Calculated properties

MgO in Fm-3m, bismuth dopant on a magnesium site (Bi$_{Mg}$), charge +1, no free-carrier scattering, 1e20 defects/cm³; HSE06 (partly with r2SCAN force constants) + T-matrix and Boltzmann transport (remark: the same calculation in r2SCAN missed its lab check on dopants that give free carriers; the defect's scattering is probably a little low); decrease in the lattice contribution to the thermal conductivity at 300 K: 40 %; additional thermal resistivity at 300 K: 12 m K/kW
wurtzite BeO, hydrogen dopant on an oxygen site (H$_{O}$), charge -1, H relaxed off the site, like an interstitial beside a vacancy, no free-carrier scattering, 1e20 defects/cm³, averaged over directions; PBEsol (partly with r2SCAN force constants) + T-matrix and Boltzmann transport (remark: the same calculation in r2SCAN missed its lab check on dopants that give free carriers; the defect's scattering is probably a little low); decrease in the lattice contribution to the thermal conductivity at 300 K: 54 %; additional thermal resistivity at 300 K: 3.2 m K/kW
ZnInGaO$_4$ in R3m, germanium dopant on a zinc site (Ge$_{Zn}$), ordered model, charge +2, no free-carrier scattering, 1e20 defects/cm³, averaged over directions; r2SCAN + T-matrix and Boltzmann transport (remark: this method missed its lab check on dopants that give free carriers; the defect's scattering is probably a little low; the real, disordered material conducts heat much less well; probably a little high, from the phonon mesh); decrease in the lattice contribution to the thermal conductivity at 300 K: 16 %; additional thermal resistivity at 300 K: 7.4 m K/kW
3C-SiC in F-43m, niobium dopant on a carbon site (Nb$_{C}$), charge +3, Nb relaxed off the site, like an interstitial beside a vacancy, no free-carrier scattering, 1e20 defects/cm³; PBEsol (partly with r2SCAN force constants) + T-matrix and Boltzmann transport (remark: the same calculation in r2SCAN missed its lab check on dopants that give free carriers; the defect's scattering is probably a little low; may not be converged in the phonon mesh); decrease in the lattice contribution to the thermal conductivity at 300 K: 71 %; additional thermal resistivity at 300 K: 5.1 m K/kW
zinc-blende GaAs, bismuth dopant on an arsenic site (Bi$_{As}$), neutral, 1e20 defects/cm³; PBEsol (partly with r2SCAN force constants) + T-matrix and Boltzmann transport (remark: the same calculation in r2SCAN missed its lab check); decrease in the lattice contribution to the thermal conductivity at 300 K: 42 %; additional thermal resistivity at 300 K: 21 m K/kW
B3 AlP, indium dopant on an aluminum site (In$_{Al}$), neutral, 1e20 defects/cm³; PBEsol (partly with r2SCAN force constants) + T-matrix and Boltzmann transport (remark: the same calculation in r2SCAN missed its lab check); decrease in the lattice contribution to the thermal conductivity at 300 K: 52 %; additional thermal resistivity at 300 K: 13 m K/kW
diamond cubic Si in Fd-3m, zinc at an interstitial site (Zn$_{i}$), neutral, 1e20 defects/cm³; r2SCAN + T-matrix and Boltzmann transport (remark: this method missed its lab check); decrease in the lattice contribution to the thermal conductivity at 300 K: 54 %; additional thermal resistivity at 300 K: 7.1 m K/kW
B4 ZnO, hafnium dopant on a zinc site (Hf$_{Zn}$), charge +2, no free-carrier scattering, 1e20 defects/cm³, averaged over directions; HSE06 (partly with r2SCAN force constants) + T-matrix and Boltzmann transport (remark: the same calculation in r2SCAN missed its lab check on dopants that give free carriers; the defect's scattering is probably a little low; the change in the bonds probably reaches beyond the atoms calculated); decrease in the lattice contribution to the thermal conductivity at 300 K: 49 %; additional thermal resistivity at 300 K: 17 m K/kW
alpha-Al$_2$O$_3$, arsenic dopant on an aluminum site (As$_{Al}$), charge +2, no free-carrier scattering, 1e20 defects/cm³, averaged over directions; PBEsol (partly with r2SCAN force constants) + T-matrix and Boltzmann transport (remark: the same calculation in r2SCAN missed its lab check on dopants that give free carriers; the defect's scattering is probably a little low); decrease in the lattice contribution to the thermal conductivity at 300 K: 17 %; additional thermal resistivity at 300 K: 5.5 m K/kW
zinc-blende InP in F-43m, interstitial Al, charge +3, no free-carrier scattering, 1e20 defects/cm³; HSE06 (partly with r2SCAN force constants) + T-matrix and Boltzmann transport (remark: the same calculation in r2SCAN missed its lab check on dopants that give free carriers; the defect's scattering is probably a little low); decrease in the lattice contribution to the thermal conductivity at 300 K: 66 %; additional thermal resistivity at 300 K: 27 m K/kW
C in Fd-3m, magnesium at an interstitial site (Mg$_{i}$), charge +2, no free-carrier scattering, 1e20 defects/cm³; PBEsol (partly with r2SCAN force constants) + T-matrix and Boltzmann transport (remark: the same calculation in r2SCAN missed its lab check on dopants that give free carriers; from a small supercell, whose images affect the defect strongly); decrease in the lattice contribution to the thermal conductivity at 300 K: 75 %; additional thermal resistivity at 300 K: 1.3 m K/kW
wurtzite AlN in P6$_3$mc, iron at an interstitial site (Fe$_{i}$), charge +1, 3 unpaired electrons, no free-carrier scattering, 1e20 defects/cm³, averaged over directions; PBEsol (partly with r2SCAN force constants) + T-matrix and Boltzmann transport (remark: the same calculation in r2SCAN missed its lab check on dopants that give free carriers; the defect's scattering is probably a little low; leaves out scattering by the defect's spin or reorientation); decrease in the lattice contribution to the thermal conductivity at 300 K: 58 %; additional thermal resistivity at 300 K: 4.5 m K/kW
β-Si3N4 in P63/m, vacancy on N's site, 6h N site, charge +1, no free-carrier scattering, 1e20 defects/cm³, averaged over directions; r2SCAN + T-matrix and Boltzmann transport (remark: this method missed its lab check on dopants that give free carriers; the defect's scattering is probably a little low; this method makes the pure crystal's conductivity far too high; a defect's relative effect may be much too large; a lower structure may have been missed; this charge state may not be the stable one); decrease in the lattice contribution to the thermal conductivity at 300 K: 57 %
diamond-cubic Ge in Fd-3m, substitutional sulfur (S$_{Ge}$), charge +1, 1 unpaired electron, no free-carrier scattering, 1e20 defects/cm³; HSE06 (partly with r2SCAN force constants) + T-matrix and Boltzmann transport (remark: the same calculation in r2SCAN missed its lab check on dopants that give free carriers; leaves out scattering by the defect's spin or reorientation; from a small supercell, whose images affect the defect strongly); decrease in the lattice contribution to the thermal conductivity at 300 K: 50 %; additional thermal resistivity at 300 K: 15 m K/kW
wurtzite GaN in P6$_3$mc, iron dopant on a gallium site (Fe$_{Ga}$), neutral, 5 unpaired electrons, 1e20 defects/cm³, averaged over directions; PBEsol (partly with r2SCAN force constants) + T-matrix and Boltzmann transport (remark: the same calculation in r2SCAN missed its lab check; leaves out scattering by the defect's spin or reorientation); decrease in the lattice contribution to the thermal conductivity at 300 K: 11 %; additional thermal resistivity at 300 K: 0.57 m K/kW
zinc-blende BP, fluorine dopant on a phosphorus site (F$_{P}$), neutral, F relaxed off the site, 1e20 defects/cm³; PBEsol (partly with r2SCAN force constants) + T-matrix and Boltzmann transport (remark: the same calculation in r2SCAN missed its lab check; from a small supercell, whose images affect the defect strongly); decrease in the lattice contribution to the thermal conductivity at 300 K: 72 %; additional thermal resistivity at 300 K: 5.2 m K/kW